A Zn atom (bonded to 3 O; 3.66 Å from the defect) at interstitial H (charge -1; as H on metal; nearest metals In at 1.7 Å, Ga at 3.1 Å, Ga at 3.5 Å, Zn at 3.7 Å and Ga at 3.7 Å) in a-InGaZnO<sub>4</sub> (low density, 5.24 g/cc) was studied in r2SCAN (remark: not checked against measurements; a learned potential made the glass; usually not the lowest form at this charge; without the cell's charged background, about 0.2 eV higher per unit of positive charge; with the core hole its sign may differ), where its initial-state contribution to the Zn 1s binding energy shift from the average over Zn atoms in the defect-free film equals 0.70 eV and its defect-induced initial-state shift in the Zn 1s binding energy of the same atom equals -0.10 eV.